DFT results

HSE06 gives Au on the Ga site in V₂GaC MAX phase (site fraction 1/8) (remark: doubtful: it includes the strain energy of another functional's geometry) a substitution energy of 0.57 eV.
SevenNet-l3i5 (machine-learned potential) gives Sc on the Zr site in CaZrCu₂ (space group P4/mmm) (site fraction 1/8) a substitution energy of -0.47 eV.
HSE06+D3(BJ) predicts that K on the Li site in LiO₈ (space group P-1) (site fraction 1/4) (remark: doubtful: the cells may differ in a second way, such as a distortion that only some of them made, so their differences needn't come from the stated change) has a substitution energy of -1.40 eV.
LDA predicts that Br substituting for S (next to 1 Cd and 3 Hg) in MgCdHg3S5 (space group R3m) (1 in 20) (remark: doubtful: it includes the strain energy of another functional's geometry) has a substitution energy of -0.01 eV.
BEEF-vdW predicts that Ge on the Al site (5-fold site) in CaZn₂Al₂ (space group Cmme) (site fraction 1/12) (remark: doubtful: it includes the strain energy of another functional's geometry) has a substitution energy of -0.40 eV.
r2SCAN predicts that Au on the Pt site in Cr3Si-type Mo₃Pt (site fraction 1/8) has a substitution energy of 1.12 eV.
r2SCAN gives Ag substituting for Ni in Y12Ni6Sn (space group Im-3) (1 in 12) a substitution energy of 0.49 eV.
PBEsol gives As substituting for Sb (4-fold site) in Ba2Cu4GeSb3 (space group C222) (1 in 9) a substitution energy of -0.11 eV.
r²SCAN+D3(BJ)-ATM gives Sn substituting for V in corundum-type V2O3 (space group R-3c) (1 in 16) (remark: doubtful: it includes the strain energy of another functional's geometry) a substitution energy of 3.25 eV.
MACE-MPA-0 (machine-learned potential) predicts that W on the Te site (4-fold site) in Ga₂Te₅ (space group I4/m) (site fraction 1/20) has a substitution energy of 3.12 eV.
BEEF-vdW predicts that Ag on the Pt site in Ru₃PtPd₂Si₃ (space group Pm) (site fraction 1/4) (remark: doubtful: it includes the strain energy of another functional's geometry) has a substitution energy of 1.76 eV.
optB88-vdW predicts that Hg substituting for In (12-fold site) in In2Au2Sn3 (space group I4mm) (1 in 10) (remark: doubtful: it includes the strain energy of another functional's geometry) has a substitution energy of 0.13 eV.
PBEsol gives Fe substituting for Si in ZnIn2SiO6 (space group R-3) (1 in 4) a substitution energy of 4.89 eV.
rVV10 gives Pb substituting for Ge in GeI2 (space group P63mc) (1 in 8) a substitution energy of -0.69 eV.
OFR2 gives Mo substituting for W in BaW4O12 (space group Im-3m) (1 in 8) (remark: doubtful: it includes the strain energy of another functional's geometry) a substitution energy of 0.54 eV.
HSE06 predicts that Cs on the Rb site (8-fold site) in Rb₄CdCl₆ (space group R-3c) (site fraction 1/16) has a substitution energy of -0.06 eV.
PBEsol gives Mo on the Si site in Zr₂Si (space group I4/mcm) (site fraction 1/8) a substitution energy of 3.27 eV.
HSE06 gives Ag on the Pt site (site 1 of 3) in Ba₂Pt₄Ga₃Sb (space group C222) (site fraction 1/12) a substitution energy of 1.24 eV.
optB86b-vdW gives Hg on the Al site (site 1 of 3) in MgLa₂Zn₃Al₄ (space group C222) (site fraction 1/12) (remark: doubtful: it includes the strain energy of another functional's geometry) a substitution energy of 0.31 eV.
r²SCAN+D3(BJ) gives Sc substituting for Sn (site 2 of 2) in SnS2 (space group R-3m) (1 in 12) a substitution energy of -2.47 eV.
optB88-vdW gives Sb substituting for Hg (site 2 of 2) in CuHgSeBr (space group Pmma) (1 in 8) (remark: doubtful: it includes the strain energy of another functional's geometry) a substitution energy of 1.28 eV.
LDA predicts that Zn substituting for In (site 1 of 2) in In2AlAs3 (space group P63mc) (1 in 16) (remark: doubtful: it includes the strain energy of another functional's geometry) has a substitution energy of 0.40 eV.
SCAN+rVV10 predicts that Rh substituting for Sn in L12 Pd3Sn (space group Pm-3m) (1 in 8) (remark: doubtful: it includes the strain energy of another functional's geometry) has a substitution energy of 2.89 eV.
optB88-vdW gives Ta on the Nb site in NbSi (space group P2₁3) (site fraction 1/16) (remark: doubtful: it includes the strain energy of another functional's geometry) a substitution energy of 0.04 eV.
r²SCAN+rVV10 predicts that Nb on the Si site in orthorhombic BeSiN₂ (site fraction 1/8) (remark: doubtful: it includes the strain energy of another functional's geometry) has a substitution energy of 3.56 eV.
rev-vdW-DF2 predicts that Nb on the Ti site in TiCo₂NiSi₅ (space group P3m1) (site fraction 1/4) (remark: doubtful: it includes the strain energy of another functional's geometry) has a substitution energy of 0.52 eV.
PBEsol predicts that Fe on the Sn site in cubic SnTe (site fraction 1/16) has a substitution energy of 1.94 eV.
r2SCAN gives Zn on the Cu site in stannite Cu₂CdSiTe₄ (site fraction 1/8) (remark: doubtful) a substitution energy of 0.20 eV.
r2SCAN predicts that In on the Zn site in Sr₂ZnSi₂O₇ (space group P-42₁m) (site fraction 1/4) has a substitution energy of 2.42 eV.
HSE06 predicts that Si on the Al site in Nb₂CuAl₃ (space group R-3m) (site fraction 1/12) (remark: doubtful) has a substitution energy of 0.04 eV.
PET-MAD-S 1.6 (machine-learned potential) predicts that Ga on the B site (9-fold site) in V₂MoB₄ (space group Immm) (site fraction 1/20) has a substitution energy of 3.07 eV.
OFR2 predicts that Sr on the Ir site in CoSb2-type IrN₂ (site fraction 1/12) (remark: doubtful: it includes the strain energy of another functional's geometry) has a substitution energy of 1.39 eV.